Within HSE06, the complex formed by a Ta atom occupying a Hf lattice site and a Zr atom occupying a Hf lattice site in monoclinic hafnium oxide (space group P2₁/c, no. 14) (charge 0, spin 1/2, about C1 symmetry, nucleus: Hf with 7 O at 2.04 to 2.25 Å, 3.42 Å from the atom with the most spin) (remark: hardly checked against measurements for such a metal; the isotropic part lacks core polarization) is found to have a ¹⁷⁷Hf Fermi contact hyperfine interaction of 23.8 MHz and a ¹⁷⁷Hf dipolar HFC A_dip (A∥ = A_iso + 2A_dip) of -0.48 MHz.